| Compound | Space group | Method | Result |
|---|---|---|---|
| monoclinic HoMo2SbO9 | C2/c | DFT-r2SCAN | antimony 5p occupation number per atom 1.5; centroid of the occupied Sb 5p PDOS (E_VBM = 0) -3.11 eV; oxygen 2p occupation number per atom 4.8; centroid of the occupied O 2p PDOS (E_VBM = 0) -2.62 eV |
| orthorhombic Y2Zn2Al | Cmmm | DFT-r2SCAN | yttrium 4d occupation number per atom 2.4; mean energy of the filled yttrium 4d states measured from the Fermi level -1.83 eV; zinc 3d occupation number per atom 9.9; mean energy of the filled zinc 3d states measured from the Fermi level -7.35 eV; aluminum 3p occupation number per atom 2.6; mean energy of the filled aluminum 3p states measured from the Fermi level -1.97 eV |
| monoclinic KAgCu2Te2 | C2/m | r2SCAN+rVV10 | tellurium 5s occupation number per atom 1.8; centroid of the occupied Te 5s PDOS (E_VBM = 0) -11.90 eV; tellurium 5p occupation number per atom 4.9; centroid of the occupied Te 5p PDOS (E_VBM = 0) -3.35 eV |
| orthorhombic Tl3PaS4 | Cmmm | r2SCAN+rVV10 | sulfur 3p occupation number per atom 4.4; centroid of the occupied S 3p PDOS (E_VBM = 0) -2.70 eV |
| triclinic ScIBr3 | P-1 | r2SCAN+rVV10 | scandium 3d occupation number per atom 1.6; iodine 5p occupation number per atom 5.0; centroid of the occupied I 5p PDOS (E_VBM = 0) -1.53 eV; bromine 4p occupation number per atom 5.4; centroid of the occupied Br 4p PDOS (E_VBM = 0) -2.42 eV |
| monoclinic Sc4PTe2S | P2/m | DFT-r2SCAN | scandium 3d occupation number per atom 1.9; mean energy of the filled scandium 3d states measured from the Fermi level -2.94 eV; phosphorus 3p occupation number per atom 4.1; mean energy of the filled phosphorus 3p states measured from the Fermi level -3.69 eV; tellurium 5s occupation number per atom 1.7; mean energy of the filled tellurium 5s states measured from the Fermi level -12.31 eV |
| tetragonal NiRh3Al4 | P4/mmm | DFT-r2SCAN | nickel 3d occupation number per atom 8.9; mean energy of the filled nickel 3d states measured from the Fermi level -2.50 eV; rhodium 4d occupation number per atom 8.5; mean energy of the filled rhodium 4d states measured from the Fermi level -3.57 eV; aluminum 3p occupation number per atom 2.1; mean energy of the filled aluminum 3p states measured from the Fermi level -4.77 eV |
| Rb3Sc(OH)6 | R-3c | DFT-r2SCAN | rubidium 4p occupation number per atom 6.0; centroid of the occupied Rb 4p PDOS (E_VBM = 0) -8.65 eV; scandium 3d occupation number per atom 1.2; centroid of the occupied Sc 3d PDOS (E_VBM = 0) -1.97 eV; oxygen 2p occupation number per atom 5.1; centroid of the occupied O 2p PDOS (E_VBM = 0) -1.61 eV |
| C17H18N2O2 | P-1 | r2SCAN+rVV10 | nitrogen 2p occupation number per atom 3.4; centroid of the occupied N 2p PDOS (E_VBM = 0) -5.48 eV |
| orthorhombic BaPdAl | Pbcm | DFT-r2SCAN | barium 5p occupation number per atom 5.9; mean energy of the filled barium 5p states measured from the Fermi level -14.19 eV; palladium 4d occupation number per atom 9.4; mean energy of the filled palladium 4d states measured from the Fermi level -3.40 eV; aluminum 3p occupation number per atom 2.5; mean energy of the filled aluminum 3p states measured from the Fermi level -2.55 eV |
| monoclinic Sn2GeS4 | P2_1/m | r2SCAN+rVV10 | tin 5s occupation number per atom 1.9; centroid of the occupied Sn 5s PDOS (E_VBM = 0) -5.17 eV; tin 5p occupation number per atom 1.6; germanium 4s occupation number per atom 1.2; centroid of the occupied Ge 4s PDOS (E_VBM = 0) -10.37 eV; germanium 4p occupation number per atom 2.2 |
| orthorhombic Sr2InSn6 | Immm | DFT-r2SCAN | tin 5p occupation number per atom 2.8; mean energy of the filled tin 5p states measured from the Fermi level -2.58 eV |
| tetragonal Ta5Nb4Rh | P4/mmm | DFT-r2SCAN | tantalum 5d occupation number per atom 3.9; mean energy of the filled tantalum 5d states measured from the Fermi level -1.91 eV; niobium 4d occupation number per atom 4.3; mean energy of the filled niobium 4d states measured from the Fermi level -1.77 eV; rhodium 4d occupation number per atom 8.2; mean energy of the filled rhodium 4d states measured from the Fermi level -3.40 eV |
| Ti2V3Co | R-3m | DFT-r2SCAN | titanium 3d occupation number per atom 2.9; mean energy of the filled titanium 3d states measured from the Fermi level -1.31 eV; vanadium 3d occupation number per atom 4.0; mean energy of the filled vanadium 3d states measured from the Fermi level -1.58 eV; cobalt 3d occupation number per atom 7.8; mean energy of the filled cobalt 3d states measured from the Fermi level -2.39 eV |
| hexagonal Zr2Rh3Ge | P6_3/mmc | DFT-r2SCAN | germanium 4p occupation number per atom 2.9; mean energy of the filled germanium 4p states measured from the Fermi level -4.09 eV |
| Ti4C2SbS | P-6m2 | DFT-r2SCAN | antimony 5p occupation number per atom 3.5; mean energy of the filled antimony 5p states measured from the Fermi level -4.05 eV; sulfur 3p occupation number per atom 4.7; mean energy of the filled sulfur 3p states measured from the Fermi level -5.12 eV |
| hexagonal Zr4InBiN2 | P-6m2 | DFT-r2SCAN | bismuth 6s occupation number per atom 1.7; mean energy of the filled bismuth 6s states measured from the Fermi level -11.97 eV; bismuth 6p occupation number per atom 3.3; mean energy of the filled bismuth 6p states measured from the Fermi level -3.72 eV; nitrogen 2p occupation number per atom 4.0; mean energy of the filled nitrogen 2p states measured from the Fermi level -5.48 eV |
| Zr4Cu3As8 | P-4m2 | DFT-r2SCAN | zirconium 4d occupation number per atom 3.1; mean energy of the filled zirconium 4d states measured from the Fermi level -3.40 eV; copper 3d occupation number per atom 9.7; mean energy of the filled copper 3d states measured from the Fermi level -3.75 eV; arsenic 4s occupation number per atom 1.6; mean energy of the filled arsenic 4s states measured from the Fermi level -11.82 eV |
| NbOICl2 | C2 | r2SCAN+rVV10 | niobium 4d occupation number per atom 3.0; centroid of the occupied Nb 4d PDOS (E_VBM = 0) -3.95 eV; oxygen 2p occupation number per atom 4.7; centroid of the occupied O 2p PDOS (E_VBM = 0) -3.85 eV; iodine 5p occupation number per atom 5.1; centroid of the occupied I 5p PDOS (E_VBM = 0) -1.49 eV |
| trigonal SrRuTaO6 | P312 | DFT-r2SCAN | ruthenium 4d occupation number per atom 5.5; centroid of the occupied Ru 4d PDOS (E_VBM = 0) -4.13 eV; tantalum 5d occupation number per atom 2.3; centroid of the occupied Ta 5d PDOS (E_VBM = 0) -4.18 eV; oxygen 2p occupation number per atom 4.9; centroid of the occupied O 2p PDOS (E_VBM = 0) -2.81 eV |
| orthorhombic Y4SbTe3 | Cmmm | r2SCAN+rVV10 | yttrium 4d occupation number per atom 2.2; antimony 5s occupation number per atom 1.5; mean energy of the filled antimony 5s states measured from the Fermi level -10.21 eV; antimony 5p occupation number per atom 3.9; mean energy of the filled antimony 5p states measured from the Fermi level -3.25 eV; tellurium 5s occupation number per atom 1.6 |
| hexagonal TiS2 | P6_3mc | r2SCAN+rVV10 | titanium 3d occupation number per atom 2.6; sulfur 3p occupation number per atom 4.5; centroid of the occupied S 3p PDOS (E_VBM = 0) -3.00 eV |
| orthorhombic NaLaCdTe3 | Cmcm | r2SCAN+rVV10 | lanthanum 5d occupation number per atom 1.9; lanthanum 4f occupation number per atom 0.2; centroid of the occupied La 4f PDOS (E_VBM = 0) -0.86 eV; cadmium 4d occupation number per atom 10; centroid of the occupied Cd 4d PDOS (E_VBM = 0) -8.38 eV; tellurium 5s occupation number per atom 1.8 |
| orthorhombic Na2LiTlBr4 | Cmcm | r2SCAN+rVV10 | thallium 6s occupation number per atom 1.9; centroid of the occupied Tl 6s PDOS (E_VBM = 0) -3.17 eV; thallium 6p occupation number per atom 0.8; bromine 4p occupation number per atom 5.6; centroid of the occupied Br 4p PDOS (E_VBM = 0) -1.25 eV |
| orthorhombic Mg2CoNiGe2 | Ibam | DFT-r2SCAN | germanium 4p occupation number per atom 3.7; mean energy of the filled germanium 4p states measured from the Fermi level -3.45 eV |
| tetragonal Zn2VO4 | P4_122 | r2SCAN+U | zinc 3d occupation number per atom 9.9; centroid of the occupied Zn 3d PDOS (E_VBM = 0) -5.35 eV; vanadium 3d occupation number per atom 2.9; centroid of the occupied V 3d PDOS (E_VBM = 0) -3.58 eV; oxygen 2p occupation number per atom 5.2; centroid of the occupied O 2p PDOS (E_VBM = 0) -3.91 eV |
| cubic Zn4P6ON12 | I-43m | DFT-r2SCAN | zinc 3d occupation number per atom 10; centroid of the occupied Zn 3d PDOS (E_VBM = 0) -5.11 eV; phosphorus 3p occupation number per atom 1.4; centroid of the occupied P 3p PDOS (E_VBM = 0) -6.69 eV; oxygen 2p occupation number per atom 5.3; centroid of the occupied O 2p PDOS (E_VBM = 0) -3.12 eV |
| rhombohedral Ca2Pd7 | R-3m | DFT-r2SCAN | palladium 4d occupation number per atom 9.4; mean energy of the filled palladium 4d states measured from the Fermi level -2.58 eV |
| stannite-type Cu2ZnSnSe4 | - | DFT-r2SCAN | copper 3d occupation number per atom 9.8; mean energy of the filled copper 3d states measured from the Fermi level -1.97 eV; zinc 3d occupation number per atom 10; mean energy of the filled zinc 3d states measured from the Fermi level -7.46 eV; tin 5s occupation number per atom 1.3; mean energy of the filled tin 5s states measured from the Fermi level -8.63 eV |
| tetragonal Tb4Si2O7S3 | I4_1/amd | DFT-r2SCAN | sulfur 3p occupation number per atom 4.8; centroid of the occupied S 3p PDOS (E_VBM = 0) -1.65 eV |
| hexagonal BaAuAs | P6_3/mmc | r2SCAN+rVV10 | arsenic 4p occupation number per atom 4.5; mean energy of the filled arsenic 4p states measured from the Fermi level -2.98 eV |
| hexagonal La2In | P-6m2 | DFT-r2SCAN | lanthanum 5d occupation number per atom 2.1; mean energy of the filled lanthanum 5d states measured from the Fermi level -1.17 eV; lanthanum 4f occupation number per atom 0.1; mean energy of the filled lanthanum 4f states measured from the Fermi level -0.69 eV; indium 5s occupation number per atom 1.2; mean energy of the filled indium 5s states measured from the Fermi level -5.09 eV |